At the PBEsol level, MoSTe (space group F-43m) shows a density of 6.509 g/cm³, a mean distance to the nearest neighbour of 2.505 Å, a lattice constant a of 10.14 Å and a mean distance from the Mo site to its 3 nearest neighbours of 2.350 Å. As measured, unstrained Mg2Si (fluorite, Fm-3m) has a density of 1.94 g/cm³ (293 K). At the r2SCAN level, beta-Mg2Si (under biaxial strain of -0.75% in the (001) plane) shows a density of 2.035 g/cm³, a mean distance to the nearest neighbour of 2.729 Å, a shortest distance from Si to its first shell of neighbours of 2.729 Å, a longest distance from Si to its first shell of neighbours of 2.729 Å and a strain normal to the (001) plane of 0.281 %. At the PBEsol level, ordered Al0.25Ga0.75P (space group I-42m) shows a density of 3.702 g/cm³, a mean distance to the nearest neighbour of 2.357 Å, a lattice constant a of 5.446 Å, a lattice constant c of 10.89 Å and a mean distance from the Al site to its 4 nearest neighbours of 2.363 Å. According to PBEsol, IrCu (space group P-3m1) has a density of 16.31 g/cm³, a mean distance to the nearest neighbour of 2.579 Å, a lattice constant a of 2.662 Å, a lattice constant c of 8.481 Å and a mean distance from the Cu site to its 12 nearest neighbours of 2.621 Å. According to PBEsol, GaAlSb2 (space group P-4m2) has a density of 4.877 g/cm³, a mean distance to the nearest neighbour of 2.657 Å, a lattice constant a of 4.346 Å, a lattice constant c of 6.133 Å and a mean distance from the Sb site to its 4 nearest neighbours of 2.660 Å. According to PBEsol, ordered HgSe0.25S0.75 (space group P-43m) has a density of 7.694 g/cm³, a mean distance to the nearest neighbour of 2.568 Å, a lattice constant a of 5.953 Å, a mean distance from S to its 4 nearest neighbours of 2.557 Å and a mean distance from Se to its 4 nearest neighbours of 2.641 Å. At the PBEsol level, CdHg2S3 (space group I-4m2) shows a density of 6.675 g/cm³, a mean distance to the nearest neighbour of 2.538 Å, a lattice constant a of 4.156 Å, a lattice constant c of 17.57 Å and a mean distance from the Hg site to its 4 nearest neighbours of 2.549 Å. Measurements on AgLi (Pm-3m) find a density of 5.99 g/cm³ (CsCl type) and a = 3.17 Å (β, cP2). According to PBEsol, CsCl-type AgLi (space group Pm-3m) has a density of 6.334 g/cm³, a mean distance to the nearest neighbour of 2.694 Å, a lattice constant a of 3.111 Å and a mean distance from the Li site to its 8 nearest neighbours of 2.694 Å. According to r2SCAN, SnZn2O3 (space group I4/mmm) has a density of 6.683 g/cm³, a mean distance to the nearest neighbour of 2.106 Å, a lattice constant a of 3.320 Å, a lattice constant c of 13.41 Å and a mean distance from the Sn site to its 6 nearest neighbours of 2.360 Å. At the PBEsol level, Mo3HfN4 (space group P-6m2) shows a density of 10.62 g/cm³, a mean distance to the nearest neighbour of 2.142 Å, a lattice constant a of 2.933 Å, a lattice constant c of 10.97 Å and a mean distance from the Mo site to its 6 nearest neighbours of 2.149 Å. Measurements on Sn (A5, I41/amd) find a density of 7.3 g/cm³ (298 K). According to PBEsol, Sn (space group P63/mmc) (remark: doubtful) has a density of 5.657 g/cm³. At the PBEsol level, IrCu2Nb (space group P4/mmm) shows a density of 12.48 g/cm³, a mean distance to the nearest neighbour of 2.620 Å, a lattice constant a of 3.706 Å, a lattice constant c of 3.993 Å and a mean distance from the Cu site to its 12 nearest neighbours of 2.689 Å.